r²SCAN gives MgZrIn₂ [P4/mmm] a ρλ figure of merit along the worst transport axis of 18.5 ×10⁻¹⁶ Ω m². r2SCAN+rVV10 predicts that Ba₂PtSb₂ [C2/m] has a ρλ figure of merit along the worst transport axis of 202 ×10⁻¹⁶ Ω m². r²SCAN predicts that Ag₂ScSn₃Se₆ [C2/m] has a ρλ figure of merit along the worst transport axis of 56.2 ×10⁻¹⁶ Ω m². r2SCAN+rVV10 gives La6SiP2S3 [C2/m] a ρλ figure of merit along the worst transport axis of 27.5 ×10⁻¹⁶ Ω m². r²SCAN gives Hf2Pd9Pt [P4/mmm] a ρλ figure of merit along the worst transport axis of 49.2 ×10⁻¹⁶ Ω m². r²SCAN predicts that Sc6BiAs2P3 [C2/m] has a ρλ figure of merit along the worst transport axis of 54.0 ×10⁻¹⁶ Ω m². r2SCAN+rVV10 predicts that Ag₂GeTe₃ [Imm2] has a ρλ figure of merit along the worst transport axis of 202 ×10⁻¹⁶ Ω m². r²SCAN predicts that Y₃Co₄Si₄ [Immm] has a ρλ figure of merit along the worst transport axis of 42.2 ×10⁻¹⁶ Ω m² and a degree of transport spin polarisation of 23 %. r²SCAN gives TiCo4Al3 [I4/mmm] a ρλ figure of merit along the worst transport axis of 380 ×10⁻¹⁶ Ω m². r²SCAN predicts that Pd₆PtIn₂ [Fmmm] has a ρλ figure of merit along the worst transport axis of 11.6 ×10⁻¹⁶ Ω m². r²SCAN gives La₂CuSn [P2₁/m] a ρλ figure of merit along the worst transport axis of 54.5 ×10⁻¹⁶ Ω m² and a degree of transport spin polarisation of 42 %. r²SCAN predicts that Pd₅Zn₂Al [I4/mmm] has a ρλ figure of merit along the worst transport axis of 15.6 ×10⁻¹⁶ Ω m². r²SCAN predicts that ScHf₂Co₃ [P3̄m1] has a ρλ figure of merit along the worst transport axis of 16.6 ×10⁻¹⁶ Ω m² and a degree of transport spin polarisation of 72 %. r²SCAN gives Nb₂AuGa₃ [P6₃/mmc] a ρλ figure of merit along the worst transport axis of 48.4 ×10⁻¹⁶ Ω m². r²SCAN gives Ru₂FeSi [P4/mmm] a ρλ figure of merit along the worst transport axis of 59.5 ×10⁻¹⁶ Ω m². r²SCAN gives Co₃Mn₃S₈ [R3̄m] a ρλ figure of merit along the worst transport axis of 68.9 ×10⁻¹⁶ Ω m² and a degree of transport spin polarisation of 83 %. r²SCAN gives Cu₅Au₄Zn₂ [P2/m] a ρλ figure of merit along the worst transport axis of 12.7 ×10⁻¹⁶ Ω m². r2SCAN+rVV10 gives AsP [P3m1] a ρλ figure of merit along the worst transport axis of 229 ×10⁻¹⁶ Ω m². r²SCAN predicts that CaYPt₄In₂ [P6̄m2] has a ρλ figure of merit along the worst transport axis of 20.2 ×10⁻¹⁶ Ω m². r²SCAN predicts that LaGdS₂ [R3̄m] has a ρλ figure of merit along the worst transport axis of 15.1 ×10⁻¹⁶ Ω m². r²SCAN gives Sr₂AuIn₇ [P4mm] a ρλ figure of merit along the worst transport axis of 83.0 ×10⁻¹⁶ Ω m². r2SCAN+rVV10 gives Cs₂TlPbBr₆ [P2₁/c] a ρλ figure of merit along the worst transport axis of 72.3 ×10⁻¹⁶ Ω m². r²SCAN predicts that TiTaNbRh [P4mm] has a ρλ figure of merit along the worst transport axis of 18.3 ×10⁻¹⁶ Ω m². r²SCAN gives Y₂VMoSi₂C [Cm] a ρλ figure of merit along the worst transport axis of 30.3 ×10⁻¹⁶ Ω m².